Calculated properties

According to r2SCAN, a nearest-neighbor Ge_{Si}–F_{O} pair in alpha-quartz SiO2 (lowest formation energy configuration for each q) (remark: not checked against measurements) has a relaxation volume (charge +1, Fermi level at the valence band top) of -1.0 Å³, a relaxation volume (charge +1, Fermi level at the conduction band bottom) of 13.9 Å³, a slope of the formation energy with tensile biaxial strain in the (001) plane (charge +1, Fermi level at the valence band top) of 12 meV/%, a slope of the formation energy with tensile strain under uniaxial stress along [100] (charge +1, Fermi level at the valence band top, minimum over orientations) of -7 meV/% and a slope of the formation energy with tensile strain under uniaxial stress along [100] (charge +1, Fermi level at the valence band top, maximum over orientations) of 15 meV/%. According to r2SCAN, a nearest-neighbor Va_{Si}–Cl_{C} pair in 4H-SiC in P63mc (lowest formation energy configuration for each q) (remark: not checked against measurements) has a relaxation volume (charge -1, Fermi level at the valence band top) of 8.0 Å³, a relaxation volume (charge -1, Fermi level at the conduction band bottom) of 7.6 Å³, a slope of the formation energy with tensile biaxial strain in the (001) plane (charge -1, Fermi level at the valence band top) of -152 meV/%, a slope of the formation energy with tensile strain under uniaxial stress along [100] (charge -1, Fermi level at the valence band top, minimum over orientations) of -110 meV/% and a slope of the formation energy with tensile strain under uniaxial stress along [100] (charge -1, Fermi level at the valence band top, maximum over orientations) of -36 meV/%. According to HSE06, a nearest-neighbor Si_{Al}–Si_{Al} pair in corundum (Al2O3) (lowest formation energy configuration for each q) (remark: the pair may not be bound; not checked against measurements) has a relaxation volume (charge +2, Fermi level at the valence band top) of -4.3 Å³, a relaxation volume (charge +2, Fermi level at the conduction band bottom) of 12.1 Å³, a slope of the formation energy with tensile biaxial strain in the (001) plane (charge +2, Fermi level at the valence band top) of 283 meV/%, a slope of the formation energy with tensile strain under uniaxial stress along [100] (charge +2, Fermi level at the valence band top, minimum over orientations) of 98 meV/% and a slope of the formation energy with tensile strain under uniaxial stress along [100] (charge +2, Fermi level at the valence band top, maximum over orientations) of 101 meV/%. According to r2SCAN, Cr_{i} in cubic CaF2 (in the lowest-energy configuration along its migration path) (remark: an unsure charge correction; not checked against measurements) has a relaxation volume (charge +3, Fermi level at the valence band top) of 33.4 Å³ and a relaxation volume (charge +3, Fermi level at the conduction band bottom) of 65.6 Å³. At the HSE06 level, a nearest-neighbor N_{O}–Mg_{Zr} pair in monoclinic ZrO2 in P21/c (lowest formation energy configuration for each q) (remark: not checked against measurements) shows a relaxation volume (charge +2, Fermi level at the valence band top) of 5.1 Å³ and a relaxation volume (charge +2, Fermi level at the conduction band bottom) of 4.0 Å³. At the HSE06 level, a nearest-neighbor H_{i}–Ga_{Mg} pair in MgO in Fm-3m (lowest formation energy configuration for each q) (remark: not checked against measurements) shows a relaxation volume (charge -2, Fermi level at the valence band top) of 26.2 Å³, a relaxation volume (charge -2, Fermi level at the conduction band bottom) of 5.6 Å³, a slope of the formation energy with tensile biaxial strain in the (001) plane (charge -2, Fermi level at the valence band top) of -372 meV/%, a slope of the formation energy with tensile strain under uniaxial stress along [110] (charge -2, Fermi level at the valence band top, minimum over orientations) of -178 meV/% and a slope of the formation energy with tensile strain under uniaxial stress along [110] (charge -2, Fermi level at the valence band top, maximum over orientations) of -177 meV/%. At the r2SCAN level, P_{i} in TiSi in Pnma (another low-energy site, P with 4 Ti and 2 Si neighbors, 1.85 Å from the nearest ideal Ti lattice position) (remark: rough, from a coarse k-mesh) shows a relaxation volume of 17.8 Å³. According to r2SCAN, Li_{Ta} in rock-salt TaC (remark: not checked against measurements) has a relaxation volume of -1.8 Å³, a slope of the formation energy with tensile biaxial strain in the (001) plane of 61 meV/% and a slope of the formation energy with tensile strain under uniaxial stress along [100] of 26 meV/%. At the HSE06 level, a nearest-neighbor Sb_{Ge}–N_{Ge} pair in Ge-I (lowest formation energy configuration for each q) shows a relaxation volume (charge 0) of -11.8 Å³, a slope of the formation energy with tensile biaxial strain in the (001) plane (charge 0) of 69 meV/%, a slope of the formation energy with tensile strain under uniaxial stress along [110] (charge 0, minimum over orientations) of -32 meV/% and a slope of the formation energy with tensile strain under uniaxial stress along [110] (charge 0, maximum over orientations) of 100 meV/%. According to HSE06, a nearest-neighbor Zn_{Al}–Zn_{Al} pair in 2H-AlN (lowest formation energy configuration for each q) (remark: the spin is unsure; not checked against measurements) has a relaxation volume (charge +1, Fermi level at the valence band top) of 8.1 Å³, a relaxation volume (charge +1, Fermi level at the conduction band bottom) of 15.1 Å³, a slope of the formation energy with tensile biaxial strain in the (001) plane (charge +1, Fermi level at the valence band top) of -128 meV/%, a slope of the formation energy with tensile strain under uniaxial stress along [100] (charge +1, Fermi level at the valence band top, minimum over orientations) of -73 meV/% and a slope of the formation energy with tensile strain under uniaxial stress along [100] (charge +1, Fermi level at the valence band top, maximum over orientations) of 9 meV/%. According to HSE06, S on O's site next to interstitial O in beta-Ga2O3 in C2/m (in its lowest form at each charge) (remark: not checked against measurements) has a relaxation volume (charge 0) of 20.0 Å³, a slope of the formation energy with tensile biaxial strain in the (001) plane (charge 0) of -229 meV/% and a slope of the formation energy with tensile strain under uniaxial stress along [100] (charge 0) of -31 meV/%. According to r2SCAN, P hopping between interstitial positions in Ni2Al3 in P-3m1 (P on an Al site with the Al atom pushed out at rest, highest saddle for 3D diffusion, P coordinated by 4 Ni and 5 Al, host Al and Ni displaced from lattice sites) (remark: rough, from a coarse k-mesh) has a relaxation volume of 6.7 Å³. At the HSE06 level, Ag_{i} in c-BN (in the lowest-energy configuration along its migration path) (remark: not checked against measurements) shows a relaxation volume (charge +1, Fermi level at the valence band top) of 21.7 Å³ and a relaxation volume (charge +1, Fermi level at the conduction band bottom) of 22.3 Å³. At the PBEsol level, B_{i} in A-La2O3 (in the lowest-energy configuration along its migration path) (remark: a rival form or path lies close; not checked against measurements) shows a relaxation volume (charge -1, Fermi level at the valence band top) of 24.8 Å³ and a relaxation volume (charge -1, Fermi level at the conduction band bottom) of 24.5 Å³. According to r2SCAN, S_{i} in Ta in Im-3m (S at its preferred site, with 6 Ta in its coordination shell) (remark: rough, from a coarse k-mesh) has a relaxation volume of 18.6 Å³. At the r2SCAN level, C at a vacancy of Pd near Pd on Al's site in Pd2Al3 in P-3m1 (replacing one 2d Al atom) shows a relaxation volume (180-site supercell) of -5.2 Å³, a distance from the defect atom to the nearest Al atom of 1.94 Å and a Bader charge of the C defect atom of -2.58 e. According to HSE06, F on O's site next to Ta on Hf's site in HfZrO4 in Pc (an ordered alloy, in its lowest form at each charge) (remark: the pair may not be bound; not checked against measurements) has a relaxation volume (charge +2, Fermi level at the valence band top) of -1.1 Å³, a relaxation volume (charge +2, Fermi level at the conduction band bottom) of 2.4 Å³, a slope of the formation energy with tensile biaxial strain in the (001) plane (charge +2, Fermi level at the valence band top) of 4 meV/% and a slope of the formation energy with tensile strain under uniaxial stress along [100] (charge +2, Fermi level at the valence band top) of -56 meV/%. According to DD-r2SCAN, a nearest-neighbor W_{In}–Ga_{In} pair in bixbyite In2O3 (lowest formation energy configuration for each q) (remark: not checked against measurements) has a relaxation volume (charge +3, Fermi level at the valence band top) of -7.3 Å³, a relaxation volume (charge +3, Fermi level at the conduction band bottom) of 9.8 Å³, a slope of the formation energy with tensile biaxial strain in the (001) plane (charge +3, Fermi level at the valence band top, minimum over orientations) of 70 meV/%, a slope of the formation energy with tensile biaxial strain in the (001) plane (charge +3, Fermi level at the valence band top, maximum over orientations) of 93 meV/%, a slope of the formation energy with tensile strain under uniaxial stress along [110] (charge +3, Fermi level at the valence band top, minimum over orientations) of 17 meV/% and a slope of the formation energy with tensile strain under uniaxial stress along [110] (charge +3, Fermi level at the valence band top, maximum over orientations) of 36 meV/%. According to r2SCAN, a nearest-neighbor Y_{Ge}–N_{O} pair in quartz-type GeO2 (lowest formation energy configuration for each q) (remark: the pair may not be bound; not checked against measurements) has a relaxation volume (charge -2, Fermi level at the valence band top) of 8.3 Å³, a relaxation volume (charge -2, Fermi level at the conduction band bottom) of -5.1 Å³, a slope of the formation energy with tensile biaxial strain in the (001) plane (charge -2, Fermi level at the valence band top) of 4 meV/%, a slope of the formation energy with tensile strain under uniaxial stress along [100] (charge -2, Fermi level at the valence band top, minimum over orientations) of -14 meV/% and a slope of the formation energy with tensile strain under uniaxial stress along [100] (charge -2, Fermi level at the valence band top, maximum over orientations) of 32 meV/%. At the DD-r2SCAN level, a nearest-neighbor Va_{As}–Te_{As} pair in zinc-blende AlAs in F-43m (lowest formation energy configuration for each q) (remark: not checked against measurements) shows a relaxation volume (charge 0) of -12.0 Å³, a slope of the formation energy with tensile biaxial strain in the (001) plane (charge 0, minimum over orientations) of -23 meV/%, a slope of the formation energy with tensile biaxial strain in the (001) plane (charge 0, maximum over orientations) of 230 meV/%, a slope of the formation energy with tensile strain under uniaxial stress along [110] (charge 0, minimum over orientations) of -29 meV/% and a slope of the formation energy with tensile strain under uniaxial stress along [110] (charge 0, maximum over orientations) of 127 meV/%. At the r2SCAN level, a nearest-neighbor Si_{Ga}–Li_{Ga} pair in wurtzite GaN in P63mc (lowest formation energy configuration for each q) (remark: not checked against measurements) shows a relaxation volume (charge 0) of -3.7 Å³, a slope of the formation energy with tensile biaxial strain in the (001) plane (charge 0) of 39 meV/%, a slope of the formation energy with tensile strain under uniaxial stress along [100] (charge 0, minimum over orientations) of 10 meV/% and a slope of the formation energy with tensile strain under uniaxial stress along [100] (charge 0, maximum over orientations) of 15 meV/%. At the HSE06 level, Au_{i} in cubic BAs in F-43m (in the lowest-energy configuration along its migration path) (remark: not checked against measurements) shows a relaxation volume (charge +1, Fermi level at the valence band top) of 26.7 Å³ and a relaxation volume (charge +1, Fermi level at the conduction band bottom) of 25.6 Å³. According to DD-r2SCAN, Hf_{Ga} in zinc-blende GaAs in F-43m (lowest formation energy configuration for each q) has a relaxation volume (charge 0) of 12.6 Å³, a slope of the formation energy with tensile biaxial strain in the (001) plane (charge 0, minimum over orientations) of -77 meV/%, a slope of the formation energy with tensile biaxial strain in the (001) plane (charge 0, maximum over orientations) of -49 meV/%, a slope of the formation energy with tensile strain under uniaxial stress along [110] (charge 0, minimum over orientations) of -38 meV/% and a slope of the formation energy with tensile strain under uniaxial stress along [110] (charge 0, maximum over orientations) of -24 meV/%. According to r2SCAN, Mg on Al's site next to Sr on La's site in rhombohedral LaAlO3 in R-3c (in its lowest form at each charge) (remark: rough, as the host's stress is far from linear; not checked against measurements) has a relaxation volume (charge 0) of 11.8 Å³, a slope of the formation energy with tensile biaxial strain in the (001) plane (charge 0) of -284 meV/%, a slope of the formation energy with tensile strain under uniaxial stress along [100] (charge 0, minimum over orientations) of -91 meV/% and a slope of the formation energy with tensile strain under uniaxial stress along [100] (charge 0, maximum over orientations) of -31 meV/%.